Computed values

We ran HSE06 on MgNb<sub>2</sub>O<sub>4</sub> [Pbcm] and found that its computed least direct gap is 2.37 eV, its computed band gap with spin-orbit coupling is 2.03 eV, its density is 5.79 g/cm³ and its energy above competing phases is 32 meV/atom.
When a neutral platinum vacancy defect (v<sub>Pt</sub>) in ScPtSi [Pnma] is calculated with PBEsol, the change of the net moment by a vacancy is 0.00 μB.
When La<sub>27</sub>Pt<sub>17</sub>Ge [P1] is calculated with r²SCAN, the volume is 28.1 Å³ per atom.
When the (11-20) surface of TiVO3 [R-3] (slab: large) is calculated with RPBE, the adsorption energy of H by RPBE is -0.39 eV, the adsorption energy of N by RPBE is -0.74 eV and the adsorption energy of H less that of N by RPBE is 0.35 eV.
We ran r²SCAN on a Ti<sub>2</sub>Rh<sub>3</sub>Cu(103) slab [P4/mmm] and found that its work function is 4.47 eV.
We ran r²SCAN on the (211) surface of L12 Mg3In [Pm-3m] and found that its surface energy is 0.73 J/m².
We ran r2SCANh on Zn<sub>12</sub>SnGe<sub>5</sub>O<sub>24</sub> [P1] and found that its formation energy is -1.74 eV per atom.
We ran r²SCAN on Ag<sub>8</sub>Mg<sub>3</sub>Ga<sub>4</sub>MoF<sub>28</sub> [Pm] and found that its density is 5.33 g/cm³, its energy above competing phases is 65 meV/atom and its cohesive energy is 4.02 eV/atom.
When an Ag<sub>18</sub>PdN<sub>6</sub>Se<sub>5</sub>O<sub>18</sub>(10-1) slab [P1] is calculated with r²SCAN, the surface energy is 0.49 J/m².
We ran r²SCAN on Nb<sub>5</sub>Al<sub>2</sub>C<sub>3</sub> [R-3m] and found that its density is 6.63 g/cm³, its energy above competing phases is -1 meV/atom, its cohesive energy is 6.84 eV/atom and its states at Fermi level is 0.29 per eV per atom.
We ran r2SCAN+U ΔSCF, scaled to measurement on Ca<sub>2</sub>YSbO<sub>6</sub> [P2<sub>1</sub>/c] and found that its estimated energy of Ce³⁺'s lowest 4f-5d absorption is 2.75 eV.
We ran r²SCAN on Zr5GeSb3 [P63/mcm] and found that its volume is 21.2 Å³ per atom.
When Mg4Ti5NbO16 [P1] is calculated with r²SCAN (remark: the magnetic order is undecided), the net magnetic moment is 0.04 μB per atom.
When Cu<sub>2</sub>SiSeS<sub>2</sub> [Cmc2<sub>1</sub>] is calculated with HSE06, the computed least direct gap is 2.40 eV and the computed band gap with spin-orbit coupling is 2.20 eV.
We ran G₀W₀@r2SCAN, with spin-orbit coupling where it matters, at 300 K on 2H-SiC [P63mc] (start: r²SCAN, carriers: holes) and found that its density-of-states mass of the holes by G0W0 is 1.66 mₑ.
We ran the study of doping limits (r2SCAN, against HSE06's band edges) on Mg2PN3 [Cmc21] and found that its n-type doping limit below the conduction-band bottom is 1.31 eV and its p-type doping limit above the valence-band top is -0.01 eV.
When interstitial sodium (Na<sub>i</sub>) in Ag<sub>2</sub>InGaTe<sub>2</sub>Se<sub>2</sub> [C2] is calculated with the study of a defect (r2SCAN+rVV10, against HSE06's band edges), the defect's formation energy in mid-gap, under the growth that favours it is 1.07 eV and the interstitial's formation energy in mid-gap, from its element is -1.11 eV.
When NpH<sub>3</sub>CPO<sub>5</sub> [P-1] is calculated with r2SCAN+rVV10, the volume is 13.0 Å³ per atom.
When a Bi<sub>3</sub>TeS<sub>6</sub>(100) slab [P2<sub>1</sub>/m] is calculated with r2SCAN+rVV10, the surface energy is 0.40 J/m².
We ran r²SCAN on Lu4Hf3O12 [P-1] and found that its volume is 12.6 Å³ per atom.
We ran G₀W₀@HSE06, with spin-orbit coupling where it matters, averaged at 300 K, over all directions on Mg<sub>16</sub>SiC<sub>7</sub> [Fm-3m] (start: HSE06, carriers: holes) and found that its mean hole mass by G0W0 is 0.75 mₑ.
We ran r²SCAN on Mg<sub>4</sub>TeSe<sub>2</sub>S [P-4m2] and found that its bulk modulus is 48 GPa.
We ran r²SCAN on interstitial O in Hf5Si3N [P63/mcm] (remark: with one N atom pushed out of its site, with the framework broken) and found that its binding energy of one added O atom is 2.78 eV.
We ran r²SCAN on SrZrGeO<sub>5</sub> [C2/c] and found that its net magnetic moment is 0.00 μB per atom.